rhombohedral IrNiSi4 [R-3m, rhombohedral], Ge_{Si} center (4-fold site), on 1 of 16 sublattice sites
functional: r2SCAN+SOC
density of states within about 0.4 eV of the Fermi level: 0.222 states/eV per atom

tetragonal LaAuZn2In [I-4m2, tetragonal], Pb_{In} center, on 1 of 5 sublattice sites
functional: DFT (r2SCAN)
density of states within about 0.4 eV of the Fermi level: 0.563 states/eV per atom

La2Pd5P2 [P4/mmm]
functional: HISS
density of states within about 0.4 eV of the Fermi level: 0.178 states/eV per atom

trigonal HfZrSe2Te2 [P-3m1, trigonal], Te_{Se}× center (next to 3 Hf), cell size N_atoms = 48
functional: DFT (LDA)
density of states within about 0.4 eV of the Fermi level: 0.247 states/eV per atom

MnPt4PdAs [P4/mmm], Re substituting for Mn, 1 in 4
functional: DFT-PBEsol
density of states within about 0.4 eV of the Fermi level: 0.510 states/eV per atom
spin polarisation near the Fermi level: 3.58 %
net spin moment of the cell: 14.52 μB
largest spin moment on one atom: 4.080 μB

orthorhombic TiMo2TaSi4 [Pmm2, orthorhombic], V_{Si}× center (next to 2 Mo, 6 Si, 2 Ta and 2 Ti), cell size N_atoms = 32
functional: DFT (r2SCAN)
density of states within about 0.4 eV of the Fermi level: 0.497 states/eV per atom

monoclinic NbMoAl6 [C2/m, monoclinic], Zr_{Nb} center, on 1 of 4 sublattice sites
functional: DFT-PBEsol
density of states within about 0.4 eV of the Fermi level: 0.301 states/eV per atom
spin polarisation near the Fermi level: 13.79 %
net spin moment of the cell: 1.5 μB
largest spin moment on one atom: 0.310 μB

rhombohedral WTi2Si2C5 [R3m, rhombohedral]
functional: r2SCAN+SOC
density of states within about 0.4 eV of the Fermi level: 0.260 states/eV per atom

monoclinic YScHf2P4 [P2/m, monoclinic]
functional: hybrid DFT (HSE06)
density of states within about 0.4 eV of the Fermi level: 0.281 states/eV per atom

cubic VCrFe2 [F-43m, cubic], Ru_{Fe} center (next to 4 Cr and 4 Fe), 6.25% Ru doping
functional: DFT-PBEsol
density of states within about 0.4 eV of the Fermi level: 1.058 states/eV per atom
spin polarisation near the Fermi level: 21.52 %
net spin moment of the cell: 23.41 μB
largest spin moment on one atom: 1.912 μB

orthorhombic Sr2CuNiGeSi [Pmm2, orthorhombic]
functional: DFT-PBEsol
remark: doubtful: it relaxed to a cell whose proportions differ from the given one's by over 8%
density of states within about 0.4 eV of the Fermi level: 0.608 states/eV per atom
energy of mixing from Sr2Ni2GeSi and Sr2Cu2GeSi in the P4mm structure: 19.91 meV/atom

L12 Pt3Sn [Pm-3m], Cu substituting for Sn, 25% Cu
functional: vdW-DF-cx
density of states within about 0.4 eV of the Fermi level: 0.698 states/eV per atom